SevenNet-0 (machine-learned potential) run on PdSrPO₆ (P312, #149) finished: ΔHf = -1.6 eV per atom
DFT-r2SCAN run on strontium calcium scandium oxide (SrCa₂Sc₄O₉) (R32, #155) finished: ΔHf = -3.6 eV per atom
DFT-PBEsol run on Ge₃SiC (Ima2, #46) finished: ΔHf = 0.5 eV per atom
DFT-r2SCAN run on Mg₃SrGe₈O₂₀ (Pm, #6) finished: ΔHf = -2.2 eV per atom
DFT-HSE06 run on germanium diphosphide (GeP₂) (Pa3̄, #205) (remark: doubtful: it includes the strain energy of another functional's geometry) finished: ΔHf = 0.1 eV per atom
DFT (LDA) run on molybdenum cobalt silicide (MoCoSi) (P4/nmm, #129) (remark: doubtful: it includes the strain energy of another functional's geometry) finished: ΔHf = -0.5 eV per atom
MS1 run on MoSeTe (Pm, #6) (remark: doubtful: it includes the strain energy of another functional's geometry) finished: ΔHf = -0.4 eV per atom
DFT-HSE06 run on SnAs₂O₇ (P6₃/m, #176) finished: ΔHf = -1.4 eV per atom